When PNO [P-4] is calculated with HSE06+BSE, the binding energy Eb of the lowest-energy direct exciton is 0.700 eV and the refractive index at 589 nm including excitonic effects is 1.855.
We ran HSE06 on ScPt2In [P4/mmm] and found that its E_form is -1.07 eV/atom.
We ran HSE06 on VWSi2C4 [P3m1] and found that its cell volume per atom is 11.0 Å³/atom.
We ran r2SCAN50 on C5Sb4 [R3c] and found that its calculated band gap Eg is 1.45 eV.
When Ga2ZnSe2S2 [C2] is calculated with PET-OMat-S+D3(BJ) (machine-learned potential), the Hill-averaged shear modulus GH is 29.22 GPa, the Hill-averaged Young's modulus is 72.82 GPa, the max. Γ phonon freq. (computed cell) is 335.1 cm⁻¹, the ΔH_mix relative to ZnGa2Se4 (I-42m) and ZnGa2S4 (I-42m) is 4.082 meV per atom, the Poisson's ratio from the Hill-averaged bulk and shear moduli is 0.246 and the longitudinal wave velocity of the polycrystalline aggregate is 4.340 km s⁻¹.
When indium niobium fluoride (InNbF6) [Fm-3m] is calculated with N12, the E_form is -2.90 eV/atom.
We ran rVV10 on H4SnP2F2 [C2/m] ((001) in-plane biaxial strain of -1%) (remark: without LO-TO splitting) and found that its highest optical phonon frequency at Γ is 2400 cm⁻¹.
We ran HSE03 on intermetallic AgCuAl6 [Fm-3m] and found that its lowest q = 0 optical phonon frequency ν_opt (minus sign if imaginary) is 59.02 cm⁻¹.
We ran PBEsol on Be2CuGaTe4 [I-42m] and found that its calculated band gap Eg is 0.75 eV.
When silver platinum gallium silicide (Ag4Pt2GaSi) [P-6m2] is calculated with HISS, the density of states N(E) averaged over approximately EF ± 0.2 eV is 0.357 states/eV per atom.
We ran HSE06 on ordered TiSi0.75Ge0.25 [Cmmm] and found that its density of states N(E) averaged over approximately EF ± 0.2 eV is 0.350 states/eV per atom.
When LiKGeF6 [P312] is calculated with PET-MAD-S 1.6 (machine-learned potential), the lowest q = 0 optical phonon frequency ν_opt (minus sign if imaginary) is 94.04 cm⁻¹.